First-principles data

- LuSi2NbO8 (I-4): DFT-PBEsol (remark: doubtful) me* 4.53 m_e
- CrCdGaF6 (P312): DFT (LDA) (remark: doubtful: it relaxed to a cell whose proportions differ from the given one's by over 8%) me* 1.38 m_e
- B₄AsP₃ (#8): DFT (r2SCAN) (remark: doubtful) me* 0.34 m_e
- K2GeBr4 (C2/m): rev-vdW-DF2 (remark: doubtful) me* 0.55 m_e